Calculated properties

Hf incorporated on the Pd sublattice (next to 9 Pd and 5 Ti) in Ti₃Pd₅ in P4/mmm, no. 123 (1 of 20 replaced) was studied in HSE, where its density of states within about 0.4 eV of the Fermi level equals 0.529 states/eV per atom.
Within GGA-PBEsol, a (100)-oriented MnFeAl₂ surface in I-4m2, no. 119 (5.4 Å thick) is found to have a surface energy of 2.22 J/m².
Within r²SCAN, La2Ag4AlCdIn2 in P4mm is found to have a volume of 23.8 Å³ per atom.
Within BEEF-vdW, Ti incorporated on the W sublattice in Co₂WSi₂ in I4/mmm, no. 139 (1 of 5 replaced) (remark: doubtful: it includes the strain energy of another functional's geometry) is found to have a substitution energy of -2.45 eV.
A neutral missing I atom in Pb₂AsI in R3m, no. 160 (cell size N_atoms = 28) was studied in HSE, where its density of states within about 0.4 eV of the Fermi level equals 0.148 states/eV per atom.
Within r²SCAN, the (110) surface of In2GaAs3 in C2221 (17.0 Å film) is found to have an electron affinity of 3.84 eV.
Within r²SCAN, a (100)-oriented CoPd₅ surface in Cmmm, no. 65 (5.7 Å thick) is found to have a work function of 4.91 eV.
Within GGA-PBEsol, a (100)-oriented Pt₅Au₄ surface in I4/mmm, no. 139 (8.5 Å thick) is found to have a density of states within about 0.2 eV of the Fermi level of 1.173 states/eV per atom.
a (100)-oriented Sc₂InN₃ surface in P4/nmm, no. 129 (4.8 Å thick) was studied in SevenNet-0 (machine-learned potential), where its surface energy equals 2.20 J/m².
Within GGA-PBEsol, a neutral missing H atom (9-fold site) in gamma-erbium(III) hydride (cell size N_atoms = 24) is found to have a mean outward shift of the defect site's first shell of neighbours of -0.039 Å and a largest shift of a host atom of 0.134 Å.
Within PET-OMAD-S (machine-learned potential), the (100) surface of In2PAs in Pca21 (3.6 Å film) is found to have a surface energy of 0.39 J/m².
Within PET-OMat-S+D3(BJ) (machine-learned potential), Lu incorporated on the W sublattice in 2H-tungsten(IV) selenide in P6₃/mmc, no. 194 (1 of 8 replaced) is found to have a substitution energy of -0.50 eV.
Bi incorporated on the Ge sublattice in Ni₅GeSi in P4/mmm, no. 123 (1 of 4 replaced) was studied in HISS, where its density of states within about 0.4 eV of the Fermi level equals 0.181 states/eV per atom.
Hf4Ni3Au in Pm was studied in HSE, where its calculated band gap equals 0.00 eV.
Au incorporated on the Pt sublattice (9-fold site) in LaPt₃B in P4mm, no. 99 (with 16.7% gold) was studied in r²SCAN, where its density of states within about 0.4 eV of the Fermi level equals 0.394 states/eV per atom.
Within GGA-PBEsol, a (101)-oriented Ta₅RhPt₄ surface in P4/mmm, no. 123 (5.5 Å thick) is found to have a surface energy of 2.79 J/m².